Calculated properties

cubic CaWF₆ [Fm3̄m, No. 225]; TM; density of states within about 0.2 eV of the Fermi level: 1.845 states/eV per atom
cubic MgZrPdZn(110) slab [F4̄3m, No. 216], 18.3 Å slab; HSE06; density of states within about 0.2 eV of the Fermi level: 0.395 states/eV per atom